Calculated properties

When the band of the scissor of SH2 bonded to Zn (3 modes per cell) at the reacting site before the step S-H* + MoO2Cl2 → S-MoO2Cl* + HCl on H2S/zb-ZnS(110) (one molecule per top-layer Zn, 1/3 dissociated into SH and H) (1.2 nm² cell) is calculated with rev-vdW-DF2 (remark: not checked against measurements), the IR intensity per cell from the dynamic dipole normal to the surface is 4.5 km/mol.